Calculated properties

| Formula | Symmetry | System | Theory | Remark | Result |
|---|---|---|---|---|---|
| cubic Ti-Pd-Bi compound Ti6PdBi | Pm-3 | Pb_Bi, 1 in 4 | DFT (LDA) | doubtful: it includes the strain energy of another functional's geometry | substitution energy 0.26 eV |
| Sn2Ge2S3Se5 | - | Al_Ge (next to 2 S and 4 Se) in a sheet, 1 in 4 | DFT-r2SCAN | doubtful | work function 6.49 eV |
| hexagonal Zr-Co-Ga compound Zr6CoGa2 | P-62m | - | WC | - | density of states within about 0.4 eV of the Fermi level 1.109 states/eV per atom |
| In7P3As4 | R3 | Ge substituting for As (site 2 of 2), 1 in 8 | r2SCAN+D3(BJ)-ATM | doubtful: it includes the strain energy of another functional's geometry | substitution energy 1.54 eV |
| monoclinic zirconium nitride (Zr6N) | C2/m | C_N, 1 in 4 | DFT-PBEsol | - | substitution energy 2.42 eV |
| tetragonal barium vanadium sulfide (Ba2VS4) | I4/mmm | - | MACE-MPA-0 (machine-learned potential) | - | volume 24.9 Å³ per atom |
| orthorhombic Ti-Zn-Ga compound Ti3Zn2Ga | Cmmm | (100) surface plane, 7.9 Å film | DFT-HSE06 | - | density of states within about 0.2 eV of the Fermi level 0.741 states/eV per atom |
| Rb2NiCl5 | I4mm | (100) surface, 10.5 Å film | DFT-PBEsol | - | surface energy 0.14 J/m² |